r2SCAN predicts that VCuSi2 in No. 129 has an interband ε2 (0.5 eV) of 11, an interband ε2 (0.75 eV) of 26, an interband ε2 (1 eV) of 28, an interband ε2 (1.25 eV) of 25, an interband ε2 (1.5 eV) of 27 and an interband ε2 (2 eV) of 28.
r2SCAN gives La5Mg2Ru3 in No. 199 an interband ε2 (0.5 eV) of 64, an interband ε2 (0.75 eV) of 45, an interband ε2 (1 eV) of 36, an interband ε2 (1.25 eV) of 30, an interband ε2 (1.5 eV) of 33 and an interband ε2 (2 eV) of 26.
r2SCAN predicts that Ni3ZnGa3 in R-3m has an interband ε2 (3 eV) of 7.2 and an interband ε2 (5 eV) of 10.
r2SCAN predicts that B1 neodymium phosphide has an interband ε2 (3 eV) of 8.6 and an interband ε2 (5 eV) of 8.6.
r2SCAN gives La5Sn3I in No. 193 an interband ε2 (3 eV) of 10 and an interband ε2 (5 eV) of 7.5.
r2SCAN gives Mg4Rh7Ge6 in No. 229 an interband ε2 (3 eV) of 15 and an interband ε2 (5 eV) of 7.2.
r2SCAN predicts that Co2NiCu in No. 99 has an interband ε2 (3 eV) of 13 and an interband ε2 (5 eV) of 4.6.
r2SCAN predicts that BaNi5Ge2 in No. 71 has an interband ε2 (3 eV) of 9.3 and an interband ε2 (5 eV) of 5.4.
r2SCAN predicts that MgCuAs2 in No. 69 has an interband ε2 (0.5 eV) of 51, an interband ε2 (0.75 eV) of 34, an interband ε2 (1 eV) of 29, an interband ε2 (1.25 eV) of 24, an interband ε2 (1.5 eV) of 16 and an interband ε2 (2 eV) of 7.1.
r2SCAN predicts that U2SnN2 in I4/mmm has an interband ε2 (3 eV) of 13 and an interband ε2 (5 eV) of 7.0.
r2SCAN predicts that Y3Pd3Ga8 in No. 71 has an interband ε2 (0.5 eV) of 49, an interband ε2 (0.75 eV) of 26, an interband ε2 (1 eV) of 31, an interband ε2 (1.25 eV) of 33, an interband ε2 (1.5 eV) of 35 and an interband ε2 (2 eV) of 29.
r2SCAN predicts that SrAg2Al2 in No. 139 has an interband ε2 (3 eV) of 6.4 and an interband ε2 (5 eV) of 3.8.
r²SCAN+rVV10 predicts that LaHf4Se8 in No. 166 has an interband ε2 (3 eV) of 4.6 and an interband ε2 (5 eV) of 6.7.
r2SCAN gives Zr3PtP in No. 63 an interband ε2 (3 eV) of 9.5 and an interband ε2 (5 eV) of 10.
r2SCAN gives SrMgAg4In2 in No. 166 an interband ε2 (0.5 eV) of 78, an interband ε2 (0.75 eV) of 37, an interband ε2 (1 eV) of 23, an interband ε2 (1.25 eV) of 22, an interband ε2 (1.5 eV) of 17 and an interband ε2 (2 eV) of 11.
r2SCAN gives TbHg3 in P63/mmc an interband ε2 (0.5 eV) of 104, an interband ε2 (0.75 eV) of 63, an interband ε2 (1 eV) of 49, an interband ε2 (1.25 eV) of 33, an interband ε2 (1.5 eV) of 26 and an interband ε2 (2 eV) of 13.
r2SCAN predicts that Mg4AuSn2 in Cmmm has an interband ε2 (0.5 eV) of 125, an interband ε2 (0.75 eV) of 74, an interband ε2 (1 eV) of 36, an interband ε2 (1.25 eV) of 21, an interband ε2 (1.5 eV) of 18 and an interband ε2 (2 eV) of 20.
r2SCAN predicts that Fe6Ge2P in No. 189 has an interband ε2 (0.5 eV) of 39, an interband ε2 (0.75 eV) of 33, an interband ε2 (1 eV) of 42, an interband ε2 (1.25 eV) of 38, an interband ε2 (1.5 eV) of 33 and an interband ε2 (2 eV) of 26.
r²SCAN+rVV10 gives Y2ScTe3 in No. 71 an interband ε2 (3 eV) of 3.4 and an interband ε2 (5 eV) of 9.0.
r2SCAN predicts that Ca2NiRhGe2 in No. 115 has an interband ε2 (0.5 eV) of 44, an interband ε2 (0.75 eV) of 29, an interband ε2 (1 eV) of 17, an interband ε2 (1.25 eV) of 15, an interband ε2 (1.5 eV) of 14 and an interband ε2 (2 eV) of 14.
r2SCAN gives Ca2Pt9Al16 in No. 71 an interband ε2 (0.5 eV) of 81, an interband ε2 (0.75 eV) of 47, an interband ε2 (1 eV) of 33, an interband ε2 (1.25 eV) of 26, an interband ε2 (1.5 eV) of 22 and an interband ε2 (2 eV) of 12.
r2SCAN predicts that Sr3Ga3Al in No. 12 has an interband ε2 (3 eV) of 12 and an interband ε2 (5 eV) of 4.5.
r2SCAN gives MoZn13 in No. 12 an interband ε2 (3 eV) of 28 and an interband ε2 (5 eV) of 5.8.
r2SCAN gives ZrPdAl in No. 194 an interband ε2 (3 eV) of 11 and an interband ε2 (5 eV) of 8.4.
r2SCAN predicts that Sc3ZnO in No. 63 has an interband ε2 (3 eV) of 8.2 and an interband ε2 (5 eV) of 5.2.
r2SCAN gives CaPtAl9 in No. 194 an interband ε2 (0.5 eV) of 61, an interband ε2 (0.75 eV) of 65, an interband ε2 (1 eV) of 57, an interband ε2 (1.25 eV) of 54, an interband ε2 (1.5 eV) of 42 and an interband ε2 (2 eV) of 35.
r²SCAN+rVV10 gives BaAg2SbAs in P4/nmm an interband ε2 (3 eV) of 12 and an interband ε2 (5 eV) of 6.7.
r2SCAN predicts that Co4RhS8 in No. 12 has an interband ε2 (0.5 eV) of 17, an interband ε2 (0.75 eV) of 19, an interband ε2 (1 eV) of 23, an interband ε2 (1.25 eV) of 19, an interband ε2 (1.5 eV) of 17 and an interband ε2 (2 eV) of 17.
r2SCAN predicts that CoRuAlGe in F-43m has an interband ε2 (3 eV) of 13 and an interband ε2 (5 eV) of 5.5.
r2SCAN gives Mg12Ag6Al in No. 148 an interband ε2 (3 eV) of 4.9 and an interband ε2 (5 eV) of 1.5.
r²SCAN+rVV10 predicts that CaSn2Te4 in No. 63 has an interband ε2 (3 eV) of 19 and an interband ε2 (5 eV) of 6.0.
r2SCAN predicts that BaCu2Ga2 in No. 139 has an interband ε2 (3 eV) of 7.1 and an interband ε2 (5 eV) of 5.3.